Calculated properties

Within BEEF-vdW, the point defect Al_Cr in MAX-phase Cr₂GaN (1 in every 16 substituted) (remark: doubtful: it includes the strain energy of another functional's geometry) is found to have a ΔE_sub of -0.89 eV.
Na substituting for W in W (space group Im-3m) (1 in 32) was studied in r2SCAN+SOC, where its ΔE_sub equals 3.85 eV.